Calculated properties

compound; case; method; remark; result
Pt (111), bare; "reaction [C5H6O2]H* + Hf(NMe2)4 → [C5H6O2]Hf(NMe2)3* + HNMe2 (Hf(NMe2)4 = tetrakis(dimethylamido)hafnium) at a full inhibitor layer of acetylacetone (enol) (bound by Hacac → C5H7O2* + ½ H2; 2.4 per nm²), 1.67 nm² cell, gas at 10 Pa"; transition-state theory on rev-vdW-DF2//r2SCAN+rVV10; "not checked against measurements; with estimated vibrations"; "kB T² d ln k/dT for the reaction from the adsorbed state at 250 °C 0.14 eV; lg(k/s⁻¹) for the reaction starting from the adsorbed state, 250 °C 11.7; log10(k_rev/s⁻¹) at 250 °C -0.8; −kB d ln k_des/d(1/T) of the gaseous product at 250 °C 0.66 eV; base-10 logarithm of the product desorption rate constant in s⁻¹ at 250 °C 11.2; decadic logarithm of the reaction probability per incident molecule at 250 °C -4.5"
amorphous SiO2 surface bearing 4.1 OH groups per nm²; "reaction Ru(acac)2(CO)2 → Ru(acac)2(CO)* + CO (Ru(acac)2(CO)2 = bis(acetylacetonato)dicarbonylruthenium) at a full inhibitor layer of (dimethylamino)trimethylsilane (bound by SiMe3(NMe2) + H* → SiC3H9* + C2H7N; 2.8 per nm²), 1.45 nm² cell, gas at 10 Pa"; transition-state theory on optB88-vdW//r2SCAN+rVV10; "not checked against measurements; a higher saddle may lie on the way; from a constrained structure, not a true saddle; one patch of a glass that a learned potential made; the slab has a lower form; with estimated vibrations"; "kB T² d ln k/dT for the reaction from the adsorbed state at 250 °C 3.15 eV; lg(k/s⁻¹) for the reaction starting from the adsorbed state, 250 °C -19.3; log10(k_rev/s⁻¹) at 250 °C 9.4; decadic logarithm of the reaction probability per incident molecule at 250 °C -27.9"
amorphous Al2O3 surface bearing 7.2 OH groups per nm²; "reaction O-H* + AlMe3 → O-AlMe2* + CH4 (AlMe3 = trimethylaluminium) at a full inhibitor layer of bis(dimethylamino)dimethylsilane (bound by SiMe2(NMe2)2 + H* → SiC4H12N* + C2H7N; 1.8 per nm²), less one molecule per cell,, 1.11 nm² cell, gas at 10 Pa"; transition-state theory on ωB97M-V//r2SCAN+rVV10; "not checked against measurements; one patch of a glass that a learned potential made; the slab has a lower form; with estimated vibrations"; "kB T² d ln k/dT for the reaction from the adsorbed state at 250 °C 0.87 eV; lg(k/s⁻¹) for the reaction starting from the adsorbed state, 250 °C 4.7; log10(k_rev/s⁻¹) at 250 °C -9.0; −kB d ln k_des/d(1/T) of the gaseous product at 250 °C 0.18 eV; base-10 logarithm of the product desorption rate constant in s⁻¹ at 250 °C 11.3; decadic logarithm of the reaction probability per incident molecule at 250 °C 0.0"
Ru (0001), bare; "reaction Hf(NMe2)4 → C8H23HfN4* + H* (by C-H scission; Hf(NMe2)4 = tetrakis(dimethylamido)hafnium) at a full inhibitor layer of trichloro(propyl)silane (bound by Si(nPr)Cl3 → SiC3H7Cl* + 2 Cl*; 1.3 per nm²), 1.57 nm² cell, gas at 10 Pa"; transition-state theory on r2SCAN+rVV10; "not checked against measurements; with estimated vibrations"; "kB T² d ln k/dT for the reaction from the adsorbed state at 250 °C 0.42 eV; log10 of the pre-exponential factor for the reaction from the adsorbed state in s⁻¹ at 250 °C 13.1; lg(k/s⁻¹) for the reaction starting from the adsorbed state, 250 °C 9.1; log10(k_rev/s⁻¹) at 250 °C 4.8; decadic logarithm of the reaction probability per incident molecule at 250 °C 0.0"